First-principles data

Compound  Symmetry  Case  Theory  Remark  Result
Mo4IrCoSi2  P-4m2  -  HSE06  -  mean density of states in a window of roughly ±0.2 eV centred on E_F 0.298 states/eV per atom; spin polarization near the Fermi level 72.01 %; largest on-site spin moment 1.783 Bohr magnetons
MgRuIn  Amm2  -1.2% biaxial strain in the (001) plane  PBEsol  doubtful: the average over energy may be far from the value at the Fermi level itself, and can even change the other way  mean density of states in a window of roughly ±0.2 eV centred on E_F 0.440 states/eV per atom
Cs2ReF2I4  I4/mmm  -  PET-OMat-S (machine-learned potential)  without LO-TO splitting  top zone-centre optical mode 512 cm⁻¹
HfZrPtCo  F-43m  -  optB88-vdW  -  calculated energy gap 0.00 eV
HfPtS3Te  P3m1  -  LDA  doubtful: the gap is so narrow that the bands may be inverted  electron band mass 0.60 m_e
C11b NbSi2  -  [100], [001] shear strain component = +2.25%  PBEsol+DMFT  -  largest persistent d-electron local moment in the paramagnet 0.053 Bohr magnetons; largest unscreened (instantaneous) d-shell local moment 1.720 Bohr magnetons; ratio of the quasiparticle effective mass to the band mass 1.063
ZrTa3Si2C6  P3m1  -  PET-OMAD-S (machine-learned potential)  without LO-TO splitting  top zone-centre optical mode 789 cm⁻¹
SrScNi2Ga2  P-3m1  using the SrScPt2Ga2 cell parameters  r2SCAN  -  Poisson's ratio from the Hill-averaged bulk and shear moduli 0.246; polycrystalline longitudinal sound velocity 4.235 km/s; polycrystalline transverse sound velocity 2.459 km/s; Debye characteristic temperature from elastic data 296.1 K